First-principles data

With TASK on r2SCAN geometries, we obtain for GaSb (space group F-43m) doped with 2.7×10²⁰ cm⁻³ Zn occupying 1.56% of the Ga sublattice (periodic array of neutral dopants, at the undoped r2SCAN+rVV10 lattice, no spin-orbit coupling) (remark: not checked against measurements) an impurity potential seen by holes 0.22 eV from EV at a crystal momentum transfer of 0.45 Å⁻¹ (rms matrix element × V_cell) of 46 eV Å³.
With B2GP-PLYP-D3(BJ)//ωB97X-D3(BJ), we obtain for the gas-phase dissociative ionization e⁻ + YH(NMe2)2 → YH(NMe2)⁺ + NMe2 + 2 e⁻ (remark: not checked against measurements) a thermochemical threshold Eth(0 K) of 9.31 eV.
With HSE06, we obtain for Ni_Zn in wurtzite ZnO (charge 0, spin 1, about Cs symmetry, nucleus: O with 1 Ni at 1.97 Å and 3 Zn at 1.97 to 1.98 Å, 1.97 Å from the atom with the most spin) a ¹⁷O A_iso of -18.6 MHz, a ¹⁷O anisotropic HFCC A_aniso (A∥ = A_iso + 2A_aniso) of -4.92 MHz, an e²qQ/h for ¹⁷O of -0.29 MHz, an asymmetry parameter of the electric-field-gradient (EFG) tensor of 0.36, a spin-up minus spin-down electron count in the atom's Voronoi cell of 0.053 electrons and a s contribution to the site's PAW-sphere spin magnetisation of 0.004 electrons.
Calculations on interstitial He in CoAl (Pm-3m) (under 1 bar of He, if no compound forms) with RPBE on rescaled r2SCAN geometries (remark: not checked against measurements; run without spin, though r2SCAN would give the crystal moments) yield a log10 of the equilibrium concentration of dissolved He in atoms per host atom at 100 °C of -82.8, a log10 of the equilibrium concentration of dissolved He in atoms per host atom at 400 °C of -48.6 and a log10 of the equilibrium concentration of dissolved He in atoms per host atom at 800 °C of -32.7.
Calculations on the clean InP(110) surface with an adsorbed Mg_5 cluster (lowest form found, unreacted with the surface) with PBEsol (remark: the same calculation in r2SCAN+rVV10 missed its lab check; a larger cell may hold a lower, longer shape; the flat form isn't level) yield an E_form per atom (vs. bulk metal) of 0.07 eV, an Eb = (E_slab + n E_atom − E_cluster/slab)/n of 1.64 eV and a ΔE of fission into supported clusters of size 3 and 2 of 0.24 eV.
Calculations on Ti_Al-Sc_Al in w-AlN (charge 0, spin 1/2, about Cs symmetry, nucleus: Al with 4 N at 1.88 to 1.91 Å, 2.98 Å from the atom with the most spin, mean of 2 alike) with DD-PBE0 on HSE06 geometries (remark: the isotropic part lacks core polarization) yield a ²⁷Al isotropic hyperfine coupling constant of 3.47 MHz and an axial part b of the aluminum-27 hyperfine interaction (A∥ = A_iso + 2b) of 0.60 MHz.
With r2SCAN-D4/SMD//B3LYP-D4 with no outer waters, we obtain for the aqueous equilibrium [Sb(OH)3] + H4SiO4 ⇌ [Sb(H3SiO4)(OH)2] + H2O (ligand, in any protonation state: silicate) (remark: not checked against measurements, and ωB97M-V/SMD's mean absolute error on binding constants is 9.3 log units) a logarithm of the equilibrium constant (log_10 K) at 25 °C of 0.1.
With r2SCAN, we obtain for Nb on Zr's site in amorphous Zr41Si11N48 (mean over sites) (remark: not checked against measurements; a learned potential made the glass; sites were chosen for an easy hop of the host's atom) an E_bind to an adjacent Zr vacancy (> 0 for attraction) of 0.02 eV.